Computed values

Compound; Space group; System; Theory; Remark; Result
Cu3Al2Sn; Amm2; -; PET-OMAD-S (machine-learned potential); -; V/N 14.6 Å³ per atom
Ti2GaC MAX phase; P63/mmc; -; LDA; -; DOS within ~0.2 eV of EF 0.353 states/eV per atom
RbGaTe2; Ama2; -; LDA; doubtful: it includes the strain energy of another functional's geometry; E_form -0.58 eV atom⁻¹
C7H5NS5; P-1; -1.5% uniaxial strain along [100]; r2SCAN+D4; -; electron band mass 1.67 m_e
Hf2PtNiSi2; R3m; -; HSE06; -; electron band mass 0.99 m_e
MgMn5Te6; P3m1; -; MN15; -; net spin moment 2.08 μB/atom
Fe3Zn; Immm; -; PBEsol; -; E_form 0.05 eV atom⁻¹
IrMn; P4/mmm; -; r²SCAN; -; E_form -0.32 eV atom⁻¹
WCl3Br; C2/m; at 1.5 GPa; PBE0; -; calculated Eg^dir 1.944 eV
Pd2AuTl; Pm-3m; -; WC; -; DOS within ~0.4 eV of EF 0.436 states/eV per atom
Nb4W5; P-3m1; -; SCAN; -; DOS within ~0.2 eV of EF 0.498 states/eV per atom
Ti4RuPd; P4/mmm; -; WC; -; DOS within ~0.2 eV of EF 0.711 states/eV per atom
C5H3Cl2HgI2P; C2/c; -; r2SCAN+D3(BJ); -; E_form -0.15 eV atom⁻¹
La3Ni2N3P2; I4/mmm; -; HISS; -; calculated energy gap 0.00 eV
Ca2CoPtN; P4/mmm; -; RPA@r2SCAN; -; E_form -0.63 eV atom⁻¹
RbIF; I4/mmm; on the lattice of CsIF; PBEsol; -; "elastic stiffness coefficient c11 16.97 GPa; elastic stiffness coefficient c12 -0.69 GPa; elastic stiffness coefficient c13 8.21 GPa; elastic stiffness coefficient c33 46.52 GPa; elastic stiffness coefficient c44 -0.59 GPa"